crystal & space group & functional & √⟨u²⟩ per Cartesian component for La at 0 K [Å] & √⟨u²⟩ per Cartesian component for Cu at 0 K [Å] & √⟨u²⟩ per Cartesian component for O at 0 K [Å] \\
\hline
cubic LaCu7O12 & Im-3 & r2SCAN & 0.030 & 0.035 & 0.053 \\